Calculated properties

At the HSE06+D3(BJ) level, a sheet of ThOHCl (space group R-3m) (1 layer) shows a calculated E_g (direct) of 5.576 eV and a directionally averaged hole effective mass (harmonic mean) of 1.284 mₑ.